Simulation summary

Calculations on fluorite-type PtAl2 in Fm-3m with SCAN+rVV10 yield a density of states within about 0.4 eV of the Fermi level of 0.372 states/eV per atom.
With M11-L, we obtain for LaAlSe2 in Pm, No. 6 an electron effective mass of 0.57 electron masses.